DFT results

r²SCAN+U predicts that Ba2NiTe4O10Cl2 (space group P-1) has a mean combined spin moment of each Ni atom and the polarization it induces of 2 μB.
r²SCAN+U predicts that AgCuPO4 (space group Pbca) has a mean combined spin moment of each Cu atom and the polarization it induces of 1 μB.
r²SCAN gives Cu$_{2}$Ca$_{3}$O$_{4}$Cl$_{2}$ (space group I4/mmm, tetragonal) a mean combined spin moment of each Cu atom and the polarization it induces of 0.59 μB.
r²SCAN gives Rh$_{2}$Sc$_{2}$O$_{7}$ (space group Fd$\bar{3}$m, cubic) a mean combined spin moment of each Rh atom and the polarization it induces of 1 μB.
r²SCAN gives double perovskite IrMgPr$_{2}$O$_{6}$ a mean combined spin moment of each Ir atom and the polarization it induces of 1 μB.
r²SCAN predicts that InMn$_{4}$Hf (space group F$\bar{4}$3m, cubic) has a mean combined spin moment of each Mn atom and the polarization it induces of 2.99 μB.
r²SCAN+U gives V$_{2}$MnBaLi$_{2}$O$_{8}$ (space group P$\bar{3}$, trigonal) a mean combined spin moment of each Mn atom and the polarization it induces of 5 μB.
r²SCAN gives Fe$_{3}$MnCa$_{4}$O$_{10}$ (space group P2$_{1}$/c, monoclinic) a mean combined spin moment of each Mn atom and the polarization it induces of 3.72 μB.
r²SCAN+rVV10 gives GdKGeSe$_{4}$ (space group P2$_{1}$, monoclinic) a mean combined spin moment of each Gd atom and the polarization it induces of 7 μB.
r²SCAN gives AgKFr$_{2}$F$_{6}$ (space group Fm$\bar{3}$m, cubic) a mean combined spin moment of each Ag atom and the polarization it induces of 2 μB.
r²SCAN gives PdRhV (space group I4mm, tetragonal) a mean combined spin moment of each V atom and the polarization it induces of 0.86 μB.
r²SCAN+U gives BaCu$_{4}$VO$_{17}$P$_{4}$ (space group P42$_{1}$2, tetragonal) a mean combined spin moment of each Cu atom and the polarization it induces of 1 μB and a mean combined spin moment of each V atom and the polarization it induces of 1 μB.
r²SCAN gives Mn$_{2}$LiK$_{3}$Br$_{9}$ (space group P$\bar{3}$m1, trigonal) a mean combined spin moment of each Mn atom and the polarization it induces of 4.49 μB.
r²SCAN predicts that Sr3CoTaO7 (space group Fmm2) has a mean combined spin moment of each Co atom and the polarization it induces of 3.63 μB.
r²SCAN gives ZrMg$_{3}$Sc$_{2}$ (space group P4/mmm, tetragonal) a mean combined spin moment of each Sc atom and the polarization it induces of 0.18 μB and a mean combined spin moment of each Zr atom and the polarization it induces of 0.09 μB.
r²SCAN gives WMnCoO$_{6}$ (space group P$\bar{3}$1c, trigonal) a mean combined spin moment of each Co atom and the polarization it induces of 2.94 μB and a mean combined spin moment of each Mn atom and the polarization it induces of 2.93 μB.